Computed values

formula, symmetry, case, theory, remark, result, experiment
InAl3Sb2As2, Cm, -0.8% biaxial strain in the (010) plane, PET-MAD-S 1.6+D3(BJ) (machine-learned potential), -, mean atomic volume 26.7 Å³ per atom, -
V6Mo3MnCr2 intermetallic, Cmmm, -, r2SCAN meta-GGA, -, DOS near EF (about ±0.4 eV) 0.761 states/eV per atom; GH 72.87 GPa; E_Hill 198.3 GPa; ω_max(Γ) of the simulation cell 338.2 1/cm; mixing energy relative to V2MoCr and V2MoMn in the P4/mmm structure -6.126 meV/atom; Poisson's ratio (Hill) 0.361, -
PrAgO, P4/nmm, -, DFT (PBEsol), -, magnetization M 0.66 μB/atom, -
MnAg2AuS4, I-42m, -, DFT (PBEsol), without LO-TO splitting, highest Γ-point phonon frequency 401 1/cm, -
SrLaAg2Ge2 (strontium lanthanum silver germanide), P-3m1, -, vdW-DF-cx, doubtful: it relaxed to a cell whose proportions differ from the given one's by over 8%; without LO-TO splitting, highest Γ-point phonon frequency 180 1/cm, -
LaYSiSe, R3m, -, DFT (PBEsol), -, DOS near EF (about ±0.2 eV) 0.324 states/eV per atom; Fermi-surface average of vF 3.613 10⁵ m/s; GH 35.01 GPa; E_Hill 89.67 GPa; elastic constant C11 106.5 GPa; elastic constant C12 42.85 GPa, -
BiSbSeTe2, P2/m, -0.75% uniaxial strain along [010], r2SCAN+rVV10, -, mean atomic volume 31.9 Å³ per atom, -
Ra2AuInO4, P4/mmm, -0.75% biaxial strain in the (110) plane, r2SCAN meta-GGA, -, E_strained − E_unstrained 1.265 meV/atom; average in-plane stress (tensile positive) -1.449 GPa, -
Ga3Al2NSb4, R3m, -, HSE06 hybrid DFT, -, theoretical Eg 0.00 eV, -
CeOsSi3, I4mm, -, MACE-MPA-0 (machine-learned potential), -, frequency of the lowest Γ-point optical mode (negative values denote imaginary frequencies) 96.12 1/cm, -
BaHgGa2Al intermetallic, I-4m2, -, PET-MAD-S 1.6 (machine-learned potential), -, GH 31.53 GPa; E_Hill 77.81 GPa; elastic constant C11 84.56 GPa; elastic constant C12 22.89 GPa; elastic constant C13 35.17 GPa; elastic constant C33 84.01 GPa, -
Cs3RbTe2, P-4m2, +0.75% biaxial strain in the (001) plane, r2SCAN meta-GGA, -, strain perpendicular to the (001) plane -0.684 %, -
SrLuAgSe3 (strontium lutetium silver selenide), Cmcm, -, DFT (PBEsol), -, electron effective mass 0.63 m0, -
CuHf2As3, P-4m2, -, DFT (PBEsol), -, DOS near EF (about ±0.2 eV) 0.385 states/eV per atom; GH 55.31 GPa; E_Hill 145.1 GPa; elastic constant C11 203.5 GPa; elastic constant C12 97.22 GPa; elastic constant C13 86.17 GPa, -
aluminium nitride (AlN), R3m, +0.8% uniaxial strain along [0001], r2SCAN meta-GGA, -, theoretical Eg 4.49 eV, "unstrained AlN (wurtzite, P63mc): band gap 6.2 eV (300 K, direct)"
Ga3P2As, P-4m2, -, r2SCAN meta-GGA, -, mean atomic volume 21.0 Å³ per atom, -
Ir4Cu5Pd intermetallic, P2/m, -, PET-MAD-S 1.6 (machine-learned potential), -, GH 102.2 GPa; E_Hill 261.0 GPa; ω_max(Γ) of the simulation cell 250.0 1/cm; mixing energy relative to Ir2Pd3 and Ir2Cu3 in the R-3m structure -43.95 meV/atom; Poisson's ratio (Hill) 0.277; longitudinal sound speed in the polycrystalline material 4.693 km/s, -
lead monotelluride (PbTe), P6_3/mmc, -0.8% uniaxial strain along [11-20], DFT (PBEsol), doubtful: the smearing may have much effect on the result, frequency of the lowest Γ-point optical mode (negative values denote imaginary frequencies) 32.16 1/cm, -
Cu2InGaTe4 (copper indium gallium telluride), I-4, +1.5% biaxial strain in the (110) plane, DFT (PBEsol), without LO-TO splitting, highest Γ-point phonon frequency 191 1/cm, -
Zn2Mg2SeTe3, R3m, +1% uniaxial strain along [11-20], r2SCAN meta-GGA, -, mean atomic volume 29.4 Å³ per atom, -
Ca3AlO (calcium aluminum oxide), Pm-3m, -, MACE-MPA-0 (machine-learned potential), -, GH 29.80 GPa; E_Hill 74.29 GPa; elastic constant C11 69.85 GPa; elastic constant C12 38.27 GPa; elastic constant C44 45.54 GPa; Poisson's ratio (Hill) 0.246, -
ZnPbP2 (zinc lead phosphide), I-42d, +1% biaxial strain in the (001) plane, HISS, -, theoretical Eg 0.93 eV, -
CaMg2Ag2 intermetallic, I4/mmm, +2% biaxial strain in the (100) plane, DFT (PBEsol), -, mean atomic volume 22.9 Å³ per atom, -
ZrNiCu4, F-43m, -, HSE06 hybrid DFT, -, mean atomic volume 13.2 Å³ per atom, -